## H-saturated Si(100)-(2×1) dimer surface, one H per dimer atom, reaction Si-H* + InMe3 → Si-InMe2* + CH4 (ligand exchange on a hydrogen-ended surface), 1.18 nm² cell
RPBE//r2SCAN+rVV10 results
remark: not checked against measurements
Ea from the adsorbed state: 1.16 eV
ETS relative to separated reactants: 1.43 eV
energy barrier of the reverse surface reaction, from adsorbed products: 2.10 eV
energetic span δE, max(Ej − Ei) with state j after state i, desorption included: 1.43 eV

## As in place of one Co atom in the top plane of the ferromagnetic Co(0001) surface
BEEF-vdW on rescaled rev-vdW-DF2 geometries results
remark: the same calculation in rev-vdW-DF2 missed its lab check on pure metals
substitution energy of As for Co (As referenced to gas-phase AsH3 minus 3/2 H2, Co to ferromagnetic bulk Co): -2.00 eV
E_segr from a like site at 4.0 Å depth to this site (negative if exothermic): -1.38 eV